Simulation summary

Ag (space group Fm-3m), Mn on Ag's site, 108-site supercell by DFT (r2SCAN) => partial charge on manganese from Bader analysis 0.82 e, closest Mn-Ag contact 2.89 Å, offset Δr(Mn) from the lattice site 0.00 Å, number of atoms in the first coordination shell around Mn 12, relaxation volume -1.4 Å3, mean diagonal elastic dipole component (P$_{11}$ + P$_{22}$ + P$_{33}$)/3 -0.9 eV
interstitial Mn in amorphous Si$_{2}$N$_{2}$O, q = 0, mean over supercells by DFT (r2SCAN) (remark: a learned potential made the glass; charge or spin leaves the guest in some cells; an electronic state is unsure) => Bader net charge q$_{B}$ of Mn at the top of the migration barrier 1.18 e, N↑ − N↓ at the saddle point of migration 5 Bohr magnetons, distance from Mn to its nearest atom at the transition state of migration 2.12 Å, strain energy of the glass at the transition state of migration 3.74 eV